DFT results

reaction Pd(OH)(g) + e⁻ → Pd⁺(g) + OH⁻(g) + e⁻ by CCSD(T)//ωB97X-D3(BJ) (remark: not checked against measurements) → thermochemical threshold at 0 K 8.79 eV
bare (0001) surface of α-Al2O3, surface Al atom (bonded to 3 O, and to Cl of the adsorbate; 0.4 Å above the adsorbate-free surface's top heavy atom) beside reacted Si2Cl6 (split into Cl5Si2 (on Al and O) and Cl (on Al)), adsorbed at a surface density of 0.73 × 10¹⁴ per cm² by r2SCAN on r2SCAN+rVV10 geometries (remark: other products may be lower) → ground-state q_Bader(Al) 2.46 e, final-state partial charge on Al from Bader analysis, including the charge of the core hole 2.86 e
reactant complex of the gas-phase reaction CoCp(CO) + SiH3OH → CoH(OSiH3)Cp(CO), triplet; second reactant: a molecular model of a lone silanol, in its smallest model; surface modeled: silica by PBE0-D3(BJ)//ωB97X-D3(BJ) (remark: not checked against measurements) → relative enthalpy at 298 K (vs. separated reactants) -27.0 kJ mol⁻¹
metallic rhodium (Fm-3m, #225), interstitial carbon atom at the 1/2⟨110⟩ edge dislocation, 1/2⟨110⟩(111) slip system, dislocation line along ⟨112⟩, one defect every 9.3 Å along the dislocation by r2SCAN on PBEsol geometries (remark: this method missed its lab check in other metals) → dislocation binding energy E_b (E_b > 0 means attraction) 0.75 eV
diamond cubic Si (Fd-3m), interstitial Ta, net spin 2 μB at charge +1 and 1 μB at charge 0 by DD-r2SCAN (remark: the spin is unsure) → ΔQ (+1/0) 1.07 amu^½ Å, max. atomic displacement, +1/0 0.07 Å
(101) face of alpha-cristobalite SiO2 carrying 4.9 hydroxyls per square nanometre as single silanols, C atom (bonded to H and 2 C; one of 4 alike) of intact adsorbed ScCp3, adsorbed at a surface density of 0.61 × 10¹⁴ per cm² by HSE06 ΔSCF on r2SCAN+rVV10 geometries (remark: its lab check passed, but had no case like this; partly dissociated, with a bond stretched by over 18%) → E_B(C 1s) (adsorbate-free surface E_vac = 0, calibrated to one experimental line) 288.54 eV
O–Tc pair (neutral atoms, isolated), lowest state found, E(AB) − E(A) − E(B) by scalar-relativistic PBE0 (remark: not checked against measurements) → interaction energy at a separation of 0.45 Å 937.3 eV, interaction energy at a separation of 0.5 Å 695.6 eV, interaction energy at a separation of 0.6 Å 384.9 eV, interaction energy at a separation of 0.7 Å 208.4 eV, interaction energy at a separation of 0.8 Å 112.6 eV, interaction energy at a separation of 0.9 Å 60.79 eV
the asymmetric 27.8° grain boundary (2 -8 7)/(-10 4 1) (Σ13) in L12 Al3Lu by r2SCAN (remark: not checked against measurements; a lower structure may exist) → grain boundary energy 1.03 J/m^2
gas-phase reaction Si(tBu)(OMe)3 → SiH(OMe)3 + Me2C=CH2 by transition-state theory on r2SCAN-D4//PBE0-D3(BJ) (remark: not checked against measurements) → decadic logarithm of k∞ in s⁻¹ at a temperature of 200 °C -23.0, decadic logarithm of k∞ in s⁻¹ at a temperature of 300 °C -16.8, decadic logarithm of k∞ in s⁻¹ at a temperature of 400 °C -12.4
Si–Si scission by aqueous NH4⁺/HF2⁻ in Si(SiH3)(OH)2-SiH3 (Si cluster model), reactants plus 3 explicit H2O, preformed etchant complex conc. 1 M, associative mechanism by r2SCAN-D4/SMD//B3LYP-D4 (remark: this method missed its lab check; the change with temperature is unreliable) → per-bond log10 TST rate (rate in s⁻¹) for 1 M preassociated etchant at T = 80 °C 3.6
unsupported 5-cation-layer (111) slab cleaved from ferroelectric o-ZrO2 (Pca21), polar axis ∥ c, double-sided NH3 adsorption at 3 per 46 Å² per face by r2SCAN+rVV10 (remark: not checked against measurements; sensitive to the arrangement of H) → vacuum level offset ΔE_vac (positive polar face minus negative polar face) -1.31 eV, ionisation potential shift relative to the clean slab (measured from the bulk valence band maximum, averaged over the two faces) -2.81 eV
amorphous InGaZnO4 (a-InGaZnO4), Ga atom (bonded to 5 O; 2.79 Å from the defect) at an O vacancy holding one H (charge +1; as H on metal; the missing O was bonded to 1 In, 1 Ga and 1 Zn; nearest metals Ga at 2.0 Å, In at 2.3 Å, Zn at 2.5 Å, Ga at 2.8 Å and Ga at 3.2 Å) by r2SCAN (remark: not checked against measurements; a learned potential made the glass; without the cell's charged background, about 0.2 eV higher per unit of positive charge; with the core hole its sign may differ) → initial-state ΔBE(Ga 1s) vs. the Ga mean in the defect-free film 0.25 eV, Ga 1s binding energy shift without final-state effects, relative to the same atom in the absence of the defect 0.14 eV
gas-phase reaction Hf(NMe2)3(NEt2) → HfH(NMe2)3 + EtN=CHMe by r2SCAN-D4//PBE0-D3(BJ) (remark: not checked against measurements; the saddle lies below the separated products) → one-step activation enthalpy at 298 K 153.7 kJ mol⁻¹
germanium-I, interstitial Si, q = +2, defect density 1×10²⁰ cm⁻³, without phonon-carrier scattering by PBEsol (partly with r2SCAN force constants) + T-matrix and Boltzmann transport (remark: the same calculation in r2SCAN missed its lab check on dopants that give free carriers; from a small supercell, whose images affect the defect strongly; the host's gap nearly or wholly closes in this functional) → average rate of phonon scattering by defects at 0.5 THz from bond-stiffness changes alone 0.013 ns⁻¹, average rate of phonon scattering by defects at 1 THz from bond-stiffness changes alone 0.22 ns⁻¹, average rate of phonon scattering by defects at 1.5 THz from bond-stiffness changes alone 5.1 ns⁻¹, average rate of phonon scattering by defects at 2 THz from bond-stiffness changes alone 28 ns⁻¹, average rate of phonon scattering by defects at 3 THz from bond-stiffness changes alone 37 ns⁻¹, average rate of phonon scattering by defects at 4 THz from bond-stiffness changes alone 310 ns⁻¹
clean (-111) facet of m-HfO2, top Hf atom (originally bonded to 6 O) carrying 4 HCOO (the surface has 4 H on its O atoms), lateral cell area of 1.31 nm² by r2SCAN+rVV10 (remark: a state may be metastable) → net Bader charge on the Hf atom 2.79 e, Σq_Bader over the ligands -3.01 e, outward atomic displacement of Hf 1.31 Å, length of the shortest bond between Hf and a surface atom 2.03 Å, number of surface bonds retained by the Hf atom 3
CH3CH2CH2* on Al/Ni-terminated NiAl(110) by rev-vdW-DF2 → adsorbate net charge from Bader charge analysis -0.63 e, work function change upon adsorption at one adsorbate per 0.94 nm² -0.39 eV, highest-frequency harmonic mode of the adsorbate 3002 cm^-1
Pt5MgP (P4/mmm, #123), cell and coordinates from the r²SCAN meta-GGA by HSE06 + Boltzmann transport with a constant mean free path (remark: the same calculation in r2SCAN missed its lab check) → 1/(e·abs(mean R_H)) at 295 K 1.62 ×10²² cm⁻³, Hall mobility per nm of mean free path at 295 K 2.41 cm² V⁻¹ s⁻¹
non-crystalline In-Ga oxide of metal composition In:Ga = 3:1, O atom (bonded to 3 In; 3.67 Å from the defect) at interstitial H (charge -1; as a hydroxyl; nearest metals In at 2.5 Å, In at 2.5 Å, In at 2.8 Å, In at 3.0 Å and In at 3.1 Å) by LAK on r2SCAN geometries (remark: such values missed their lab check; a learned potential made the glass; it may ionize in a larger cell; metals trap two of the electrons, and in HSE06 such forms are almost never as stable as charge +1; includes a lasting rearrangement of the glass) → C_Q(¹⁷O) 4.45 MHz
Ag-substituted tetragonal MoSi2(112) (Si-terminated, one Si → Ag, site depth 0.5 Å) by r2SCAN+rVV10 on rescaled rev-vdW-DF2 geometries (remark: the same calculation in rev-vdW-DF2 missed its lab check on pure metals) → E_sub (Ag replacing Si, solid Ag and Si as references) 0.66 eV, impurity segregation energy, E(this site) − E(same site type 4.4 Å deep) -2.55 eV
amorphous MoO3 with an OH density of 4.1 nm⁻², as a model of native Mo oxide, reaction O-[C6H11]* + HfCl4 → O-HfCl3* + [C6H11]Cl at a full inhibitor layer of 3-hexyne (bound by hexyne + H* → C6H11*; 2.7 per nm²), less one molecule per cell,, cell footprint 1.46 nm², gas pressure set to 10 Pa by transition-state theory on rev-vdW-DF2//r2SCAN+rVV10 (remark: not checked against measurements; a structure isn't fully relaxed; from a constrained structure, not a true saddle; one patch of a glass that a learned potential made; with estimated vibrations) → decadic logarithm of the rate coefficient in s⁻¹ for reaction out of the adsorbed state at 250 °C -5.9
monoclinic hafnium dioxide, As atom occupying an O lattice site, 3-fold Hf-coordinated O site, mean distance 2.08 Å, total magnetic moment 1 μB for q = +2 and 0 μB for q = +1, metastable configuration for q = +1 by DD-r2SCAN (remark: it has rearranged away from the named sites; one charge is never the lowest (negative U)) → ΔQ (+2/+1) 2.26 amu^½ Å, max. atomic displacement, +2/+1 0.17 Å
molybdenum (Im-3m, #229), N interstitial migration, path: the lowest for long-range travel by PBEsol (remark: this method missed its lab check) → energy barrier to migration with the cell volume changed hydrostatically by -1.5% 0.819 eV, energy barrier to migration with the cell volume changed hydrostatically by +1.5% 0.742 eV, E_m at -2% biaxial (110) in-plane strain, most favourable orientation 0.871 eV, E_m at +2% biaxial (110) in-plane strain, most favourable orientation 0.908 eV, E_m under [100] uniaxial stress at -1% strain (most favourable orientation) 0.813 eV, E_m under [100] uniaxial stress at +1% strain (most favourable orientation) 0.909 eV
AlMe2Cl adsorbed on amorphous Si3N4 with 4.3 F and 4.3 NH per nm², coverage 0.86 per nm², intact by RPA+rSE@PBEsol//r2SCAN+rVV10 (remark: not checked against measurements; one small patch, and a learned potential made the glass; counts from the monomer, though the vapour can be largely dimers; the surface is metastable, as it has a lower form) → electronic adsorption energy ΔE_ads, exothermic negative -1.25 eV
the gas-phase dissociative ionization e⁻ + SiCl3(NMe2) → SiCl3⁺ + NMe2 + 2 e⁻ by CCSD(T)//ωB97X-D3(BJ) (remark: not checked against measurements) → thermochemical threshold at 0 K 12.08 eV
gas-phase reaction WO2Cl2 + HF → WO2FCl + HCl by CCSD(T)//PBE0-D3(BJ) → molar enthalpy of reaction, Δ_rH_m, at 298 K 2.6 kJ mol⁻¹
amorphous In-Ga-Zn oxide (In:Ga:Zn = 1:2:1), Ga atom (bonded to 4 O; 3.18 Å from the defect) at interstitial H (charge +1; as a hydroxyl; nearest metals Ga at 2.3 Å, Zn at 2.4 Å, Ga at 2.5 Å, Zn at 2.7 Å and Ga at 2.9 Å) by LAK on r2SCAN geometries (remark: such values missed their lab check; a learned potential made the glass) → ⁷¹Ga quadrupolar coupling constant C_Q -24.7 MHz
free-standing MoSi2N4 monolayer with an O adatom by r2SCAN+rVV10 (remark: an unsure charge correction; such values missed their lab check) → (-/2-) CTL above the VBM 1.46 eV, (-/2-) CTL below the CBM 0.44 eV, (-1/-2) charge transition level relative to the vacuum level -4.01 eV
gas-phase reaction AsH2(SiH3)⁺ → AsH(SiH3)⁺ (rearranged) + H by ωB97M-V//ωB97X-D3(BJ) (remark: not checked against measurements) → ΔE of dissociation at 0 K 2.25 eV
amorphous In-Ga-Zn-O (In:Ga:Zn = 4:2:3), O atom (bonded to 1 In and 2 Ga at 1.84 to 2.23 Å), non-defective cell, melt-quench realization 4 by r2SCAN with semicore states (remark: such values missed their lab check; a learned potential made the glass; the sign means little, as η is near 1) → C_Q(¹⁷O) 5.29 MHz
bcc Mo(110) / 15 atomic planes of O-terminated monoclinic MoO2(010) / bcc Mo(110) junction, stacking sequence from the bottom, 12:3:12 surface-cell match, coherency strain at most 2.8%, relative azimuthal rotation of close-packed rows between neighbours 12° then 12° by r2SCAN + Landauer transport (remark: this method missed its lab check on sharp joins of pure metals; an idealized interface; a layer is distorted or partly rebuilt) → ASR (area-specific resistance) 5.78 fΩ m², mean electron reflection probability 87.1 %, conductance per area from the Landauer formula 0.1506 ×10¹⁵ S/m²
WSSe/MoSe2 bilayer (AbA BaB stacking, top layer ordered S-W-Se from the interface outward), stacking sequence read from the bottom up, capital letters denote anions, lattice-matched by strain by rev-vdW-DF2 (remark: not checked against measurements; sensitive to the choice of valence shells) → distance from the top atomic plane of the lower layer to the bottom atomic plane of the upper layer 3.109 Å
substitutional Cl at the O site in a-InGaZnO with In:Ga:Zn = 5:1:3, O site with Ga, Zn and In neighbors at 1.79, 1.88 and 2.10 Å in the pristine host, Fermi level at the CBM, relative to ½Cl2 and ½O2 by r2SCAN (remark: a learned potential made the glass; not checked against measurements; one site in one model) → formation energy in charge state +1 1.62 eV